First-principles data

orthorhombic Ni6InPdSn3Sb (space group Pmm2)
functional: DFT (PBEsol)
aggregate compressional wave velocity VP: 4.574 km s⁻¹
speed of sound (shear waves, polycrystal): 2.080 km s⁻¹
elastic Debye temperature θD: 275.4 K

hexagonal HfZr2TiN4 (space group P-6m2), (11-20) face, film 4.6 angstroms in thickness
functional: r2SCAN meta-GGA
mean NN distance: 2.058 Å
film thickness t from the outermost nuclear positions: 3.042 Å
separation of the closest pair of atoms: 1.936 Å

hexagonal Hf6GaSb2 (space group P-62m)
functional: BEEF-vdW
computed VBM–CBM gap: 0.0 eV

marcasite FeS2 (space group Pnnm), neutral Fe vacancy, 24-atom cell
functional: r2SCAN meta-GGA
average outward relaxation of the first-neighbor shell around the defect: 0.058 Å
displacement d_max of the most displaced host atom: 0.085 Å

cubic CuH3NCl (space group I213), point defect N_Cl×, 48 atoms/cell
functional: HSE06 hybrid DFT
remark: doubtful
computed widest gap in the density of states around EF: 2.271 eV

Ta2Mo (space group P-3m1), (11-20) surface, 9.1 Å film
functional: r2SCAN+SOC
density of states N(E) averaged over approximately EF ± 0.2 eV: 0.935 states/eV per atom

HfPdSb (space group Pnma), Cd substituting for Sb, 1 in 8
functional: r2SCAN+SOC
remark: doubtful: it includes the strain energy of another functional's geometry
substitution energy E_sub: 0.8 eV

tetragonal Hf2Co2Au (space group P4/mbm), (1 0 0) face, film 6.9 angstroms in thickness
functional: HSE03
remark: doubtful: it includes the strain energy of another functional's geometry
surface energy σ: 2.1 J/m^2

triclinic Sb2S3 (antimony trisulfide) (space group P-1), sheet, N = 2 layers
functional: rVV10
energy of cleavage: 0.4 J/m^2

tetragonal Ir3Rh5 (space group P4/mmm), (1 1 0) face, film 7.6 angstroms in thickness
functional: DFT (PBEsol)
density of states N(E) averaged over approximately EF ± 0.2 eV: 1.737 states/eV per atom

orthorhombic BaZn2 (space group Imma)
functional: DFT (PBEsol)
density of states N(E) averaged over approximately EF ± 0.2 eV: 0.618 states/eV per atom

Ruddlesden-Popper barium orthostannate, point defect Rb_Ba, site fraction 1/10
functional: r2SCAN+D3(BJ)-ATM
computed widest gap in the density of states around EF: 3.453 eV
computed HOMO-LUMO gap: 0.000 eV